DFT results

* BaSb2 (P21/c): DFT-r2SCAN ρ_calc 5.42 g/cm^3, cohesive energy Ec 3.22 eV atom⁻¹
* ordered RbGe0.75Si0.25 (P-43n): DFT-r2SCAN ρ_calc 3.39 g/cm^3, formation energy with respect to competing phases 0 meV/atom, cohesive energy Ec 2.65 eV atom⁻¹
* FeCoPd2Pt2 (Amm2): DFT-r2SCAN ρ_calc 14.11 g/cm^3, formation energy with respect to competing phases -8 meV/atom, cohesive energy Ec 5.04 eV atom⁻¹, density of states at the Fermi level 0.40 per eV per atom
* BaTa3Zn5 (P-3m1): DFT-r2SCAN ρ_calc 8.66 g/cm^3, formation energy with respect to competing phases 47 meV/atom, density of states at the Fermi level 0.48 per eV per atom
* W2SiO6 (Cm): DFT-r2SCAN ρ_calc 7.39 g/cm^3, formation energy with respect to competing phases 56 meV/atom, cohesive energy Ec 6.54 eV atom⁻¹
* Ta4MnC3 (P63/mmc), no spin: DFT-r2SCAN ρ_calc 13.90 g/cm^3, cohesive energy Ec 7.65 eV atom⁻¹, density of states at the Fermi level 0.497 per eV per atom
* LiCaCu3Os3O12 (R-3): r2SCAN+U ρ_calc 7.99 g/cm^3, density of states at the Fermi level 0.037 per eV per atom
* Ag4Se (I4/m): r2SCAN+rVV10 ρ_calc 9.45 g/cm^3, formation energy with respect to competing phases 69 meV/atom, cohesive energy Ec 3.08 eV atom⁻¹, density of states at the Fermi level 0.13 per eV per atom